Calculated properties

Task: estimate the GLLB-SC result for AlGa₂As₃ [Imm2] (+2% biaxial strain parallel to (001), zero out-of-plane strain).
Answer: mean electron effective mass 0.07 m_e